Calculated properties

According to DFT (r2SCAN), an O atom (bonded to 3 In; 2.70 Å from the defect) at an O vacancy holding two H (charge 0; as two H on metals; the missing O was bonded to 2 In and 2 Zn; nearest metals In at 2.1 Å, Zn at 2.3 Å, In at 2.4 Å, Zn at 2.6 Å and Zn at 3.7 Å) in amorphous phase of In-Ga-Zn-O with 5:1:3 cation stoichiometry (remark: not checked against measurements; a learned potential made the glass; with the core hole its sign may differ) has an initial-state O 1s binding-energy shift (relative to its element's mean in the defect-free film) of -0.56 eV and an initial-state O 1s binding-energy shift (relative to the same atom without the defect) of -0.21 eV. According to r2SCAN on r2SCAN+rVV10 geometries, an F atom (bonded to Ga of the surface) of reacted XeF2 (split into Xe (with no bond to the surface), F (on Ga) and F (on As)) on bare In0.5Ga0.5As (110) substrate (surface coverage 0.69 nm⁻²) (remark: the alloy is an ordered stand-in; other products may be lower) has a Bader charge of F (ground state) of -0.74 e, a Bader charge of F (with the core hole, counting its charge) of 0.00 e and an adsorbate's gain of Bader electrons with the core hole (which overstates the charge transfer) of 0.24.